r2SCAN+SOC run on KLiHgF6 in P312, (11-20)-oriented surface, 5.4 Å slab finished: E_surf = 0.22 J m⁻²
r2SCAN+SOC run on Rb2NaMnH6 in P-3m1, (11-20)-oriented surface, 5.9 Å slab (remark: doubtful: it includes the strain energy of another functional's geometry) finished: E_surf = 0.26 J m⁻²
DFT (r2SCAN) run on Hf3NbAl2C2 in P3m1, (11-20)-oriented surface, 6.4 Å slab finished: E_surf = 2.40 J m⁻²
DFT (LDA) run on MnFe2 in Fmmm, (001)-oriented surface, 17.9 Å slab (remark: doubtful: it includes the strain energy of another functional's geometry) finished: E_surf = 3.38 J m⁻²
hybrid DFT (HSE06) run on YScCS in P63mc, (11-20) surface, 3.5 Å film finished: E_surf = 1.17 J m⁻²
HSE12 run on Pd5Sn in C2/m, (010) surface, 8.0 Å film (remark: doubtful: it includes the strain energy of another functional's geometry) finished: E_surf = 1.40 J m⁻²
HISS run on BaPt2GeBi in P21/m, (100) surface, 4.8 Å film (remark: doubtful: it includes the strain energy of another functional's geometry) finished: E_surf = 0.60 J m⁻²
DFT (r2SCAN) run on V3Mo2Cr4 in P-3m1, (10-10) surface, 10.8 Å film finished: E_surf = 3.48 J m⁻²